Simulation summary

Within r2SCAN+rVV10, C16H8F6O6S2 [P-1, triclinic] (P = 0.5 GPa) (remark: doubtful) is found to have an electron band mass of 3.04 mₑ.
Cd6MgS8Zn [P-42m, tetragonal] (P = 2 GPa) was studied in GLLB-SC, where its electron band mass equals 0.20 mₑ.
Within GLLB-SC, calcium fluoride (CaF2) [Fm-3m, cubic] ((110) plane strained biaxially by +1.5%) is found to have an electron band mass of 0.62 mₑ.
C2F2O4Xe [C2/m, monoclinic] (P = 3 GPa) was studied in r2SCAN+D3(BJ), where its electron band mass equals 1.74 mₑ.